According to rev-vdW-DF2, Al(N(CH3)2) adsorbed on Al/Ni-terminated NiAl(110) precovered with 6.4 O per nm² (slab cell with a surface area of 0.94 nm²) (remark: the search may have missed a lower arrangement of the layer) has a nearest-neighbour Al_ads–Ni_surf distance of 2.54 angstrom, a d_min(Al_ads-Al_surf) of 2.67 angstrom, an Al-N bond length of the adsorbed species of 1.77 angstrom and a C-N bond length of the adsorbed species of 1.45 angstrom.